Calculated properties

## Cs2MoCl4I2 (space group I4/mmm, #139), Vac_Cs^{×}, calculated in a cell of 36 atoms
PBEsol+DMFT results
largest persistent d-electron local moment in the paramagnet: 1.764 μ_B
largest unscreened (instantaneous) d-shell local moment: 2.239 μ_B